DFT results

With HSE06 hybrid DFT, we obtain for CoIn2TiO6 (R3) a net magnetization of 0.3 Bohr magnetons per atom. With AM05, we obtain for RuPd2Pt6 (Immm) (remark: doubtful) a net magnetization of 0.1 Bohr magnetons per atom. With GGA-PBEsol, we obtain for RbErS2 (R-3m) (+1% [1-100] uniaxial strain) a net magnetization of 0.8 Bohr magnetons per atom. With GGA-PBEsol, we obtain for Cs3NiO2 (P42/mnm) a net magnetization of 0.2 Bohr magnetons per atom. Calculations on FePdAs (P4/nmm) (keeping the FePdP lattice) with HSE12s yield a net magnetization of 0.7 Bohr magnetons per atom. Calculations on ScTi2NiO6 (R3) with revTPSS yield a net magnetization of 0.1 Bohr magnetons per atom. With GGA-PBEsol, we obtain for Ni5Ag3 (Cmmm) (keeping the Ni5Cu3 lattice) a net magnetization of 0.2 Bohr magnetons per atom. Calculations on Ag2FeGeSe4 (Pmn21) with MGGAC (remark: not the ground state) yield a net magnetization of 0.5 Bohr magnetons per atom. Calculations on NiGaO3 (P63/mmc) (keeping the MnGaO3 lattice) with SCAN yield a net magnetization of 0.2 Bohr magnetons per atom. Calculations on Ni4Mo3WO16 (C2) with LAK yield a net magnetization of 0.3 Bohr magnetons per atom. With HSE06 hybrid DFT, we obtain for MnCo4In3 (R-3m) (+1.5% biaxial strain in the (0001) plane, other dimensions held) a net magnetization of 1.3 Bohr magnetons per atom. Calculations on Mn6FeGaO2 (Fm-3m) (keeping the Mn6FeGaN2 lattice) with GGA-PBEsol yield a net magnetization of 0.1 Bohr magnetons per atom. Calculations on MnFe2MgN (P4/mmm) (-1% biaxial strain parallel to (001)) with WC yield a net magnetization of 0.7 Bohr magnetons per atom. Calculations on Li2ReCl6 (P-31m) with rVV10 (remark: not the ground state) yield a net magnetization of 0.3 Bohr magnetons per atom. Calculations on LaCoNb2O7Br (P4/mmm) (+1.5% biaxial strain parallel to (001)) with TASK yield a net magnetization of 0.2 Bohr magnetons per atom. Calculations on Y2Co2O5 (P42/m) with GGA-PBEsol yield a net magnetization of 0.2 Bohr magnetons per atom. With HLE16, we obtain for BaMgMnO4 (I4mm) a net magnetization of 0.0 Bohr magnetons per atom. With BLYP, we obtain for Ti5Co (P4/mmm) (remark: doubtful: the smearing may have much effect on the result) a net magnetization of 0.0 Bohr magnetons per atom. Calculations on C4H12Br4FeAs (F-43m) (at a pressure of 3 GPa) with PBEsol+SOC yield a net magnetization of 0.2 Bohr magnetons per atom. With PBEsol+U+SOC, we obtain for InCdTiCl6 (P312) a net magnetization of 0.1 Bohr magnetons per atom. Calculations on WCo7 (Fm-3m) (+1% biaxial strain parallel to (001)) with DFT-LDA yield a net magnetization of 0.8 Bohr magnetons per atom. With r2SCAN meta-GGA, we obtain for Ni5Si (Cmmm) (FM state) a net magnetization of 0.3 Bohr magnetons per atom. Calculations on InFe5S8 (C2/m) with GGA-PBEsol yield a net magnetization of 0.1 Bohr magnetons per atom. With optB88-vdW, we obtain for Cs2CrBr6 (Fm-3m) (+2% [110] uniaxial strain) a net magnetization of 0.3 Bohr magnetons per atom.